Calculated properties

Al6P3AsSb2 (space group P3m1, trigonal), silicon replacing aluminum (site 4 of 6), 1 of 18 replaced by PBE0 (remark: doubtful: the moment doesn't fit the electron count, so bands are partly filled on this k-mesh) -> calculated widest band gap in the vicinity of the Fermi level 1.104 eV, calculated HOMO-LUMO gap 0.000 eV, total spin moment ms of the cell 0.500 μB, maximum spin magnetic moment on a single atom 0.034 μB
InAl2N2As (space group Cm, monoclinic), neutral antisite nitrogen on the arsenic sublattice (next to 3 Al and 1 In), periodic cell with 36 atoms by DFT (r2SCAN) -> near-Fermi-level density of states (DOS, window half-width ≈ 0.4 eV) 0.048 states/eV per atom
B2 RhGa (space group Pm-3m), (110) surface, 8.5 Å film by WC -> near-Fermi-level density of states (DOS, window half-width ≈ 0.2 eV) 0.439 states/eV per atom
GaAl2Sb3 (space group Cc), (010) surface, 19.5 Å film by HISS+SOC -> E_vac − E_CBM 3.97 eV
Fr2AgInCl6 (space group Fm-3m), neutral Cl vacancy, 40-atom cell by N12 -> calculated widest band gap in the vicinity of the Fermi level 1.062 eV, calculated HOMO-LUMO gap 0.000 eV
ErHCl (space group R-3m, rhombohedral), two-dimensional crystal, 1 ML by r2SCAN+D3(BJ) -> cleavage energy 0.24 J/m²
hexagonal nickel nitride, sulfur replacing nitrogen, 25% S-doped by DFT (r2SCAN) -> lattice parameter a 4.693 Å, unit-cell parameter c 4.286 Å, average of the 6 shortest interatomic distances from the doping site 2.092 Å, ΔV/V (per-atom volumes) 6.460 %
indium sulfide (space group Cmc21, orthorhombic), two-dimensional crystal, 2-layer slab by rVV10 -> calculated smallest valence-to-conduction band gap at the same k-point 1.278 eV; vs experimental value: bulk In2S3 (β, I41/amd): smallest direct gap 2.03 eV (300 K, optical)
vanadium disilicide (space group I4/mmm, tetragonal) by DFT (LDA) -> near-Fermi-level density of states (DOS, window half-width ≈ 0.4 eV) 0.432 states/eV per atom
post-perovskite MgGeO3 (space group Cmcm), (110) surface, 10.8 Å film by r2SCAN+rVV10 (remark: doubtful: it includes the strain energy of another functional's geometry) -> specific surface energy 2.11 J/m²
weissbergite (TlSbS2) (space group P-1), (001) surface, 11.2 Å film by DFT (LDA) (remark: doubtful: it includes the strain energy of another functional's geometry) -> specific surface energy 0.26 J/m²
GaAl5P3As3 (space group Pmm2, orthorhombic), neutral phosphorus vacancy (site 3 of 3), 24-site supercell, all Δμ = 0 relative to the elemental phases by DFT (PBEsol) -> formation enthalpy 3.35 eV
HfNiGe (space group P63mc, hexagonal), (11-20) facet, 8.1 Å thick layer by TM (remark: doubtful: it includes the strain energy of another functional's geometry) -> specific surface energy 2.56 J/m²
RhPdNiAl (space group F-43m, cubic), neutral antisite palladium on the aluminum sublattice, 32-site supercell, all Δμ = 0 relative to the elemental phases by SevenNet-0 (machine-learned potential) -> formation enthalpy 2.57 eV
AsSeCl (space group P21/m, monoclinic), two-dimensional crystal, 1 ML by HSEsol -> valence band maximum below the vacuum level 6.51 eV
GaAl4P4As (space group Cm, monoclinic), (0 1 0) facet, 3.9 Å thick layer by PBEsol+D3 -> valence band maximum below the vacuum level 5.90 eV
ZrMoTe4 (space group Cm, monoclinic), two-dimensional crystal, 1 ML by DFT (LDA) (remark: doubtful: it includes the strain energy of another functional's geometry) -> ΔHf -0.38 eV per atom
SrCd2 (space group Imma, orthorhombic), (1 1 0) facet, 4.3 Å thick layer by r2SCAN+D3(BJ)-ATM -> calculated energy band gap 0.00 eV
TiTaZnC, film with its surfaces parallel to the (11-20) planes, thickness ≈ 9 Å, indices referred to the ordered cell, Al substituted for the outermost Ti by HSE12s+SOC -> vacuum work function 4.08 eV
CN, (010) film, about 11 Å thick, with Ge for the outermost C by hybrid DFT (HSE06) (remark: doubtful: this k-mesh is coarse for a metal) -> vacuum work function 4.88 eV
ordered In0.6Ga0.4P (space group C2, monoclinic), (1 0 0) facet, 18.0 Å thick layer by DFT (r2SCAN) -> E_vac − E_CBM 3.33 eV
Pd5Te (space group Cmmm, orthorhombic), (1 0 0) facet, 8.1 Å thick layer by DFT (PBEsol) -> near-Fermi-level density of states (DOS, window half-width ≈ 0.2 eV) 0.932 states/eV per atom
thortveitite-type scandium pyrogermanate (space group C2/m, monoclinic), niobium replacing germanium, 1 of 6 replaced by optB88-vdW (remark: doubtful: it includes the strain energy of another functional's geometry) -> energy of substitution -2.46 eV
Sr3SSe2 (space group P-3m1), (11-20) surface, 8.7 Å film by hybrid DFT (HSE06) -> E_vac − E_CBM 1.90 eV
PdNiAgIn2 (space group P3m1, trigonal) by BEEF-vdW -> near-Fermi-level density of states (DOS, window half-width ≈ 0.4 eV) 0.483 states/eV per atom
SrVZnF6 (space group P312, trigonal), neutral fluorine vacancy, 27-site supercell, all Δμ = 0 relative to the elemental phases by DFT (r2SCAN) -> formation enthalpy 5.62 eV
Ca2In2S5 (space group P-3m1, trigonal), two-dimensional crystal, 1 ML by rVV10 -> me* 0.20 m_0
CoCu5Al4 (space group C2/m), neutral Cu vacancy (next to 6 Al and 4 Cu), 30-atom cell by PBEsol+DMFT -> long-time d-shell moment in the paramagnet (maximum over sites) 0.713 μB, maximum instantaneous local moment of a d shell 1.516 μB
NaCl-type thulium arsenide, (1 1 0) facet, 6.1 Å thick layer by PBEsol+SOC (remark: doubtful) -> near-Fermi-level density of states (DOS, window half-width ≈ 0.2 eV) 4.678 states/eV per atom
Hf4InC2Sb, film with its surfaces parallel to the (11-20) planes, thickness ≈ 8 Å, indices referred to the ordered cell, Bi substituted for the outermost Sb by DFT (PBEsol) -> calculated energy band gap 0.00 eV
Fr2Na3Br5 (space group C2/m, monoclinic) by r2SCAN+rVV10 (remark: doubtful: it includes the strain energy of another functional's geometry) -> ΔHf -1.99 eV per atom
SnPbS2 (space group Pmmm, orthorhombic), neutral sulfur vacancy (next to 6 Sn), 24-site supercell, all Δμ = 0 relative to the elemental phases by DFT (PBEsol) -> formation enthalpy 2.06 eV